intermetallic MnCo$_4$ (space group I4/mmm) by r2SCAN meta-GGA => volume per atom 11.5 Å^3/atom
chalcopyrite BeCN$_2$, carriers: holes, per-atom: 0.05 by r2SCAN meta-GGA => superconducting T$_c$ at 0.05 holes/atom (r2SCAN) 25.8 K, superconducting critical temperature T$_c$ at a hole doping of 0.05 per atom (anisotropic theory, r2SCAN) 28.8 K, r2SCAN electron-phonon coupling constant λ at a doping of 0.05 holes per atom 0.63, logarithmic average frequency of the Eliashberg function α²F(ω) from r2SCAN with 0.05 doped holes per atom 86.1 meV